Calculated properties

Task: estimate the PBEsol result for a sheet of ZrMoS₄ (biaxial in-plane strain ε = +1.2%).
Answer: density of states within about 0.2 eV of the Fermi energy 0.633 states/eV per atom

Q: What does PBEsol give for Mn2Fe2N (Cmmm)?
A: The density of states within about 0.2 eV of the Fermi energy is 1.175 states/eV per atom, the spin polarization near the Fermi level is 1.36 % and the maximum local spin moment is 1.839 Bohr magnetons.

Q: What does PBE give for Ni3AgCuIn (P-6m2) (at 2.5 GPa)?
A: The density of states within about 0.2 eV of the Fermi energy is 0.670 states/eV per atom.

Task: estimate the PBEsol result for Al₂Cu (P-3m1) (+2.4% biaxial strain in (0001), no Poisson relaxation).
Answer: density of states within about 0.2 eV of the Fermi energy 0.247 states/eV per atom and mean Fermi velocity ⟨vF⟩ 10.04 10⁵ m/s